Simulation summary

1. amorphous SiO2 surface model (OH coverage = 4.1 nm⁻²), band of the O-C stretch of CH3 bonded to O (mixed with the Si-O stretch of O bonded to C and Si; 3 modes per cell) at the reacting site after the step O-H* + Si(nPr)(OMe)3 → O-Si(OMe)3* + C3H8, 1.5 nm² supercell: PBEsol (remark: not checked against measurements; one small patch, and a learned potential made the glass; the product may have lower forms; rough, from few k-points) IR intensity per cell summed over both in-plane directions 890 km/mol
2. GaAs(110) passivated with one OH group on every outermost Ga and one H atom on every outermost As, band of the O-H stretch of hydrogen-bonded OH bonded to Ga (one mode per cell) at the reacting site after the step O-H* + MoO2Cl2 → O-MoO2Cl* + HCl, 1.4 nm² supercell: PBEsol (remark: not checked against measurements; the product may have lower forms) infrared band strength per cell for out-of-plane polarisation 74 km/mol
3. amorphous InGaZnO4 surface model (OH coverage = 6.9 nm⁻²), band of the bend of OH bonded to Ga and In (one mode per cell) at the reacting site before the step O-Si(SiCl3)Cl2* + H2O → O-Si(SiCl3)Cl(OH)* + HCl (earlier: Si2Cl6 binds at O-H and loses Cl as HCl; SiCl3 = trichlorosilyl), 1.2 nm² supercell: r2SCAN+rVV10 (remark: not checked against measurements; one small patch, and a learned potential made the glass) infrared band strength per cell for out-of-plane polarisation 1.3 km/mol
4. clean Ir(111) surface, band of the rock of CH3 bonded to C (the 3rd highest in wavenumber of 3 such; 4 modes per cell) at the reacting site after the step ZnEt2 → ZnEt* + Et*, 1.0 nm² supercell: r2SCAN+rVV10 (remark: not checked against measurements; noisy force constants; the product may have lower forms) infrared band strength per cell for out-of-plane polarisation 1.4 km/mol
5. hydroxylated monoclinic HfO2(-111), with 2.3 terminal OH and 2.3 bridging OH per nm², band of the bend of OH bonded to two Hf (the lower in wavenumber of 2 such; 2 modes per cell) at the reacting site before the step O-H* + Si(nPr)Cl3 → O-Si(nPr)Cl2* + HCl, 1.3 nm² cell: PBEsol (remark: not checked against measurements) infrared band strength per cell for out-of-plane polarisation 43 km/mol
6. hydroxylated (-111) face of monoclinic-phase ZrO2 with bridge-bonded OH at an areal density of 4.5 nm⁻², band of the bend of OH bonded to Hf and two Zr (the higher in wavenumber of 2 such; one mode per cell) at the reacting site before the step O-H* + O-HfCl3* → (O)2HfCl2* + HCl (earlier: HfCl4 binds at O-H and loses Cl as HCl), 1.3 nm² supercell: PBEsol (remark: not checked against measurements; rough, from few k-points) IR intensity per cell summed over both in-plane directions 240 km/mol
7. Ge(100)-(2×1), with one SH and one H on each dimer, and every SH on the same side of the row, band of the Ge-S stretch of SH bonded to Ge (mixed with the Ge-S stretch of S bonded to Ge and Si; 2 modes per cell) at the reacting site after the step S-H* + SiMe3(NMe2) → S-SiMe3* + HNMe2, 1.3 nm² cell: PBEsol (remark: not checked against measurements; the product may have lower forms) infrared band strength per cell for out-of-plane polarisation 8.5 km/mol
8. NH2/NH-terminated β-Si3N4(0001) (6.0 NH2 nm⁻², 6.0 NH nm⁻²), band of the scissor of NH2 bonded to Si (3 modes per cell) at the reacting site before the step N-H* + SiPh(OMe)3 → N-SiPh(OMe)2* + MeOH, 1.5 nm² supercell: PBEsol (remark: not checked against measurements; rough, from few k-points) IR intensity per cell summed over both in-plane directions 29 km/mol
9. TiN(111), with a full layer of O in the places of the next N, band of the skeletal bend at Ti bonded to three N and three O (mixed with the motion of the slab's own bonds; 5 modes per cell), 0.9 nm² supercell: rev-vdW-DF2 (remark: not checked against measurements; an idealized termination; less sure, as it couples to atoms that were held) infrared band strength per cell for out-of-plane polarisation 0.0 km/mol
10. clean Mo(110) surface, band of the symmetric Mo-C stretch of C bonded to three Mo and O (one mode per cell) at the reacting site after the step CoCp(CO)2 → Co(C5H5)(CO)* + CO*, 1.1 nm² supercell: rev-vdW-DF2 (remark: not checked against measurements; the product may have lower forms) infrared band strength per cell for out-of-plane polarisation 0.0 km/mol
11. α-Al2O3(0001) (hydroxylated, bridging OH: 15.3 nm⁻²), band of the O-H stretch of OH bonded to two Al (one mode per cell) at the reacting site after the step O-H* + (O)2HfCl2* → (O)3HfCl* + HCl (earlier: HfCl4 binds at O-H and loses Cl as HCl, then the grafted group loses Cl as HCl to another O-H), 1.4 nm² supercell: rev-vdW-DF2 (remark: not checked against measurements; the product may have lower forms) infrared band strength per cell for out-of-plane polarisation 13 km/mol
12. Si(100)-(2×1), with one OH and one H on each dimer, and every OH on the same side of the row, band of the antisymmetric Mo-O stretch of O bonded to Mo and Si (mixed with the Si-O stretch of O bonded to Mo and Si; one mode per cell) at the reacting site after the step O-H* + O-MoO2Cl* → (O)2MoO2* + HCl (earlier: MoO2Cl2 binds at O-H and loses Cl as HCl), 1.2 nm² cell: PBEsol (remark: not checked against measurements; the product may have lower forms) infrared band strength per cell for out-of-plane polarisation 0.0 km/mol
13. Ru(0001) covered by a quarter monolayer of hcp-hollow O in a (2×2) structure, band of the Al-C stretch of CH3 bonded to Al and Ru (mixed with the symmetric Ru-O stretch of O bonded to Al and three Ru; Al-C stretch of CH3 bonded to Al; the lower in wavenumber of 2 such; one mode per cell) at the reacting site after the step AlMe3 → AlMe2* + Me*, 1.0 nm² supercell: rev-vdW-DF2 (remark: not checked against measurements; the product may have lower forms) infrared band strength per cell for out-of-plane polarisation 14 km/mol
14. clean Cu(111) surface, band of the symmetric Ru-O stretch of O bonded to three Cu and Ru (mixed with the antisymmetric Cu-O stretch of O bonded to three Cu and Ru; one mode per cell) at the reacting site after the step RuO4 → RuO3* + O*, 0.9 nm² supercell: rev-vdW-DF2 (remark: not checked against measurements; the product may have lower forms) infrared band strength per cell for out-of-plane polarisation 2.5 km/mol
15. fluorinated β-Ga2O3(010), with 2.9 terminal F and 8.7 bridging F per nm², band of the antisymmetric Ga-F stretch of F bonded to two Ga (4 modes per cell), 1.4 nm² supercell: r2SCAN+rVV10 (remark: not checked against measurements; noisy force constants) infrared band strength per cell for out-of-plane polarisation 63 km/mol
16. clean Rh(111) surface, band of the Mo-O stretch of O bonded to Mo and Rh (one mode per cell) at the reacting site after the step MoO2Cl* → MoO2* + Cl* (earlier: MoO2Cl2 dissociates at its bond to Cl), 1.0 nm² supercell: r2SCAN+rVV10 (remark: not checked against measurements; the product may have lower forms) infrared band strength per cell for out-of-plane polarisation 0.1 km/mol